AlH3(NMe3) adsorbed on Ru(0001), with a full layer of H in fcc hollows, coverage 0.99 per nm², intact
functional: rev-vdW-DF2
d_min(H_ads-Ru_surf): 1.68 angstrom